| crystal | symmetry | method | computed Eg [eV] |
|---|---|---|---|
| Sc₃InAl₂N₆ | Cm, #8 | hybrid DFT (HSE06) | 3.15 |